Simulation summary

the aqueous equilibrium [Mo(OH)4(H2O)2] + HF ⇌ [MoF(OH)3(H2O)2] + H2O | PBE0-D3(BJ)/SMD//B3LYP-D4 with 12 explicit outer waters (remark: not checked against measurements, and ωB97M-V/SMD's mean absolute error on binding constants is 1.8 log units) | log K at 25 °C 3.3
[TiO(H2O)5]²⁺ + H3PO4 ⇌ [TiO(H3PO4)(H2O)4]²⁺ + H2O in water, ligand, in any protonation state: phosphate | PBE0-D3(BJ)/SMD//B3LYP-D4 with no outer waters (remark: not checked against measurements, and ωB97M-V/SMD's mean absolute error on binding constants is 8.1 log units) | log K at 25 °C 1.0
the aqueous equilibrium [NbO(OH)3(H2O)2] + C2H4O2 ⇌ [NbO(C2H3O2)(OH)2(H2O)] + 2 H2O, ligand, in any protonation state: acetate | DLPNO-CCSD(T)/CBS//B3LYP-D4 plus ωB97M-V/SMD solvation with no outer waters (remark: not checked against measurements, and ωB97M-V/SMD's mean absolute error on binding constants is 8.1 log units) | log K at 25 °C 4.0
binding of NCS⁻ to [Hf(OH)4(H2O)2] in water with uptake of one H⁺ to form [Hf(NCS)(OH)3(H2O)2] and H2O, ligand, in any protonation state: thiocyanate | DLPNO-CCSD(T)/CBS//B3LYP-D4 plus ωB97M-V/SMD solvation with no outer waters and a literature proton hydration energy (remark: not checked against measurements, and ωB97M-V/SMD's mean absolute error on binding constants is 8.1 log units) | log K at 25 °C 9.6